Simulation summary

When ZrNH (Pnma) is calculated with r2SCAN meta-GGA, the bulk modulus is 224 GPa.
When Al2NbO5 (P2_1/c) is calculated with r2SCAN meta-GGA, the energy of formation is -3.1 eV per atom.